Calculated properties

An O atom (neighbours Ga at 1.84 Å (which has 4 O), In at 2.07 Å (5 O), In at 2.17 Å (5 O)) in amorphous InGaZnO4 (cooled at 270 K/ps) (defect-free, quenched sample 1, 1 eV broadening, energy scale calibrated to ZnO's measured peak) was studied in LAK with a full core hole on r2SCAN geometries (remark: not checked against measurements; a learned potential made the glass), where its peak absorption cross section at the oxygen K edge (1st peak out of 4) equals 1.07 Mb, its O K-edge absorption cross section at the 2nd of 4 peaks equals 0.79 Mb, its oxygen K-edge X-ray absorption cross section at peak 3 of 4 equals 0.47 Mb and its maximum cross-section of the 4th of 4 peaks in the O K-edge absorption spectrum equals 0.50 Mb.
Within r2SCAN with half a core hole, an O atom (neighbours In at 2.07 Å (which has 5 O), In at 2.15 Å (6 O), In at 2.17 Å (5 O)) in In-Ga-Zn oxide (amorphous, 2:1:1 metal atomic ratio) (non-defective cell, melt-quench realization 2, spectrum broadened by 1 eV, photon energies calibrated using the experimental ZnO peak) (remark: not checked against measurements; a learned potential made the glass) is found to have a peak absorption cross section at the oxygen K edge (1st peak out of 3) of 1.01 Mb, an O K-edge absorption cross section at the 2nd of 3 peaks of 1.05 Mb and an oxygen K-edge X-ray absorption cross section at peak 3 of 3 of 0.46 Mb.
Within r2SCAN with a full core hole, an O atom (neighbours Ga at 1.83 Å (which has 5 O), Zn at 1.86 Å (4 O), Zn at 2.00 Å (5 O)) in In-Ga-Zn oxide (amorphous, 1:2:1 metal atomic ratio) (non-defective cell, melt-quench realization 4, spectrum broadened by 1 eV, photon energies calibrated using the experimental ZnO peak) (remark: not checked against measurements; a learned potential made the glass) is found to have a peak absorption cross section at the oxygen K edge (1st peak out of 3) of 1.06 Mb, an O K-edge absorption cross section at the 2nd of 3 peaks of 1.04 Mb and an oxygen K-edge X-ray absorption cross section at peak 3 of 3 of 0.55 Mb.
An O atom (neighbours Ga at 1.85 Å (which has 4 O), Zn at 2.03 Å (4 O), In at 2.12 Å (5 O); 3.22 Å from the defect) at an O vacancy (charge 0; the missing O was bonded to 3 In; nearest metals In at 1.3 Å, In at 2.2 Å, In at 3.0 Å, Zn at 3.3 Å and In at 3.3 Å) in In-Ga-Zn oxide (amorphous, 5:1:6 metal atomic ratio) (broadened by 1 eV, energy scale aligned to the experimental peak of ZnO) was studied in LAK with a full core hole on r2SCAN geometries (remark: not checked against measurements; a learned potential made the glass; includes a lasting rearrangement of the glass), where its peak absorption cross section at the oxygen K edge (1st peak out of 4) equals 1.04 Mb, its O K-edge absorption cross section at the 2nd of 4 peaks equals 0.77 Mb, its oxygen K-edge X-ray absorption cross section at peak 3 of 4 equals 0.62 Mb and its maximum cross-section of the 4th of 4 peaks in the O K-edge absorption spectrum equals 0.36 Mb.
Within r2SCAN with a full core hole, an O atom (neighbours Zn at 2.07 Å (which has 4 O), In at 2.15 Å (5 O), In at 2.20 Å (5 O), In at 2.25 Å (5 O); 3.34 Å from the defect) at an O vacancy (charge +2; the missing O was bonded to 3 In and 1 Zn; nearest metals Zn at 1.9 Å, In at 1.9 Å, In at 2.6 Å, In at 2.9 Å and In at 3.0 Å) in In-Ga-Zn oxide (amorphous, 3:1:2 metal atomic ratio) (broadened by 1 eV, energy scale aligned to the experimental peak of ZnO) (remark: not checked against measurements; a learned potential made the glass) is found to have a peak absorption cross section at the oxygen K edge (1st peak out of 3) of 1.49 Mb, an O K-edge absorption cross section at the 2nd of 3 peaks of 0.75 Mb and an oxygen K-edge X-ray absorption cross section at peak 3 of 3 of 0.41 Mb.
An O atom (neighbours Ga at 1.82 Å (which has 4 O), Ga at 1.84 Å (4 O), Zn at 2.25 Å (5 O), Zn at 2.41 Å (5 O)) in In-Ga-Zn oxide (amorphous, 1:3:2 metal atomic ratio) (non-defective cell, melt-quench realization 2, spectrum broadened by 1 eV, photon energies calibrated using the experimental ZnO peak) was studied in r2SCAN with half a core hole (remark: not checked against measurements; a learned potential made the glass), where its peak absorption cross section at the oxygen K edge (1st peak out of 3) equals 1.43 Mb, its O K-edge absorption cross section at the 2nd of 3 peaks equals 1.30 Mb and its oxygen K-edge X-ray absorption cross section at peak 3 of 3 equals 0.51 Mb.
An O atom (neighbours Zn at 1.96 Å (which has 4 O), Zn at 1.98 Å (4 O), In at 2.06 Å (5 O), Zn at 2.34 Å (5 O)) in amorphous In-Zn oxide (In:Zn = 1:3) (defect-free, quenched sample 4, 1 eV broadening, energy scale calibrated to ZnO's measured peak) was studied in LAK with a full core hole on r2SCAN geometries (remark: not checked against measurements; a learned potential made the glass), where its peak absorption cross section at the oxygen K edge (1st peak out of 3) equals 1.24 Mb, its O K-edge absorption cross section at the 2nd of 3 peaks equals 0.52 Mb and its oxygen K-edge X-ray absorption cross section at peak 3 of 3 equals 0.43 Mb.
Within LAK with a full core hole on r2SCAN geometries, an O atom (of a hydroxyl; neighbours Ga at 2.00 Å (which has 6 O), Ga at 2.00 Å (5 O), Ga at 2.32 Å (5 O); H at 1.006 Å; 1.01 Å from the defect) at interstitial H (charge +1; as a hydroxyl; nearest metals Ga at 2.4 Å, Ga at 2.5 Å, Ga at 2.6 Å, Ga at 2.6 Å and Ga at 2.7 Å) in Ga2O3 (amorphous) (broadened by 1 eV, energy scale aligned to the experimental peak of ZnO) (remark: not checked against measurements; a learned potential made the glass) is found to have a peak absorption cross section at the oxygen K edge (1st peak out of 2) of 0.82 Mb and an O K-edge absorption cross section at the 2nd of 2 peaks of 1.27 Mb.
An O atom (neighbours Ga at 1.86 Å (which has 4 O), In at 2.10 Å (6 O), In at 2.11 Å (6 O)) in In-Ga-Zn oxide (amorphous, 4:2:3 metal atomic ratio) (defect-free melt-quenched model 3, after rearrangement to a lower-energy configuration, 1 eV broadening, energies calibrated against the measured peak of ZnO) was studied in r2SCAN with a full core hole (remark: not checked against measurements; a learned potential made the glass), where its peak absorption cross section at the oxygen K edge (1st peak out of 3) equals 0.94 Mb, its O K-edge absorption cross section at the 2nd of 3 peaks equals 0.75 Mb and its oxygen K-edge X-ray absorption cross section at peak 3 of 3 equals 0.92 Mb.
An O atom (neighbours In at 2.01 Å (which has 5 O), In at 2.07 Å (5 O), In at 2.08 Å (6 O); 2.83 Å from the defect) at an O vacancy (charge 0; the missing O was bonded to 3 In; nearest metals In at 1.7 Å, In at 1.8 Å, In at 2.2 Å, In at 3.2 Å and Ga at 3.6 Å) in In-Ga-Zn oxide (amorphous, 3:1:1 metal atomic ratio) (broadened by 1 eV, energy scale aligned to the experimental peak of ZnO) was studied in LAK with a full core hole on r2SCAN geometries (remark: not checked against measurements; a learned potential made the glass), where its peak absorption cross section at the oxygen K edge (1st peak out of 3) equals 0.84 Mb, its O K-edge absorption cross section at the 2nd of 3 peaks equals 0.68 Mb and its oxygen K-edge X-ray absorption cross section at peak 3 of 3 equals 0.67 Mb.
Within r2SCAN with a full core hole, an O atom (neighbours Zn at 1.93 Å (which has 4 O), Zn at 1.95 Å (4 O), Zn at 2.02 Å (4 O), Zn at 2.07 Å (4 O)) in amorphous In-Ga-Zn oxide (In:Ga:Zn = 1:1:4) (defect-free, quenched sample 2, rearranged to a lower form, 1 eV broadening, energy scale calibrated to ZnO's measured peak) (remark: not checked against measurements; a learned potential made the glass) is found to have a peak absorption cross section at the oxygen K edge (1st peak out of 3) of 1.21 Mb, an O K-edge absorption cross section at the 2nd of 3 peaks of 1.00 Mb and an oxygen K-edge X-ray absorption cross section at peak 3 of 3 of 0.52 Mb.
Within r2SCAN with half a core hole, an O atom (neighbours Ga at 1.83 Å (which has 4 O), Ga at 1.85 Å (4 O), Ga at 2.05 Å (6 O)) in In-Ga-Zn oxide (amorphous, 1:3:6 metal atomic ratio) (non-defective cell, melt-quench realization 3, spectrum broadened by 1 eV, photon energies calibrated using the experimental ZnO peak) (remark: not checked against measurements; a learned potential made the glass) is found to have a peak absorption cross section at the oxygen K edge (1st peak out of 3) of 1.13 Mb, an O K-edge absorption cross section at the 2nd of 3 peaks of 1.20 Mb and an oxygen K-edge X-ray absorption cross section at peak 3 of 3 of 0.37 Mb.
An O atom (neighbours In at 1.99 Å (which has 4 O), In at 2.05 Å (5 O), In at 2.13 Å (6 O); 2.01 Å from the defect) at an O vacancy (charge +2; the missing O was bonded to 3 In; nearest metals In at 2.2 Å, In at 2.3 Å, In at 2.3 Å, In at 3.6 Å and In at 3.6 Å) in amorphous In-Ga oxide (In:Ga = 3:1) (1 eV broadening, energy scale calibrated to ZnO's measured peak) was studied in r2SCAN with half a core hole (remark: not checked against measurements; a learned potential made the glass), where its peak absorption cross section at the oxygen K edge (1st peak out of 3) equals 1.15 Mb, its O K-edge absorption cross section at the 2nd of 3 peaks equals 0.68 Mb and its oxygen K-edge X-ray absorption cross section at peak 3 of 3 equals 0.57 Mb.
An O atom (of a hydroxyl; neighbours In at 2.26 Å (which has 6 O), In at 2.28 Å (5 O), In at 2.33 Å (6 O); H at 0.980 Å; 0.98 Å from the defect) at interstitial H (charge +1; as a hydroxyl; nearest metals In at 2.7 Å, In at 2.7 Å, Ga at 2.8 Å, In at 2.8 Å and In at 2.9 Å) in In-Ga-O in the amorphous phase (In:Ga at. ratio 1:1) (broadened by 1 eV, energy scale aligned to the experimental peak of ZnO) was studied in r2SCAN with a full core hole (remark: not checked against measurements; a learned potential made the glass; includes a lasting rearrangement of the glass), where its peak absorption cross section at the oxygen K edge (1st peak out of 2) equals 1.06 Mb and its O K-edge absorption cross section at the 2nd of 2 peaks equals 1.25 Mb.
The mean spectrum of 32 random O atoms in In-Ga-Zn oxide (amorphous, 1:1:2 metal atomic ratio) (undefected, smeared by 1 eV, with the energy correction that puts the ZnO peak at its measured position) was studied in r2SCAN with a full core hole (remark: not checked against measurements; a learned potential made the glass), where its oxygen K-shell absorption cross-section σ at the spectrum's only peak equals 0.93 Mb.
Within r2SCAN with half a core hole, an O atom (neighbours Zn at 1.88 Å (which has 4 O), Ga at 1.90 Å (4 O), Zn at 1.96 Å (4 O), Zn at 2.04 Å (4 O)) in In-Ga-Zn oxide (amorphous, 5:1:3 metal atomic ratio) (non-defective cell, melt-quench realization 2, spectrum broadened by 1 eV, photon energies calibrated using the experimental ZnO peak) (remark: not checked against measurements; a learned potential made the glass) is found to have a peak absorption cross section at the oxygen K edge (1st peak out of 2) of 1.31 Mb and an O K-edge absorption cross section at the 2nd of 2 peaks of 0.48 Mb.